Crystal, Symmetry, System, Method, Remark, Formation energy [eV]
BaSbAsO6, P312, "neutral V(O), 27-site supercell, all Δμ = 0 relative to the elemental phases", HSE06, doubtful: it includes the strain energy of another functional's geometry, 3.27
NbW5Mo2, I4/mmm, "neutral V(W) (next to 8 W), 32-site supercell, all Δμ = 0 relative to the elemental phases", MACE-MPA-0 (machine-learned potential), -, 4.01
HfGe5N8, R-3m, "neutral V(N) (next to 4 Ge), 28-site supercell, all Δμ = 0 relative to the elemental phases", r²SCAN+SOC, -, 2.87
CdHg2S3, I-4m2, "neutral V(Hg), 30-site supercell, all Δμ = 0 relative to the elemental phases", r2SCAN, -, 2.89
BaAgSn, P4/nmm, "neutral Ba vacancy, 24-atom cell, from the pure elements", r2SCAN, -, 2.90
LaPt2Zn4, P42/mnm, "neutral V(Zn), 28-site supercell, all Δμ = 0 relative to the elemental phases", HSE06, doubtful: it includes the strain energy of another functional's geometry, 1.42
TaMoS3Se, R3m, "neutral Se-on-S antisite (site 2 of 3), 24-atom cell, from the pure elements", HSE06+D3(BJ), doubtful: it includes the strain energy of another functional's geometry, 0.43
RuAgO3, Pmmm, "neutral O vacancy (2-fold site), 30-atom cell, from the pure elements", PBEsol, -, 3.68